tantalum ditelluride, sheet
functional: DFT-PBEsol
remark: doubtful
electronic DOS in a window of about ±0.2 eV centered on the Fermi energy: 0.655 states/eV per atom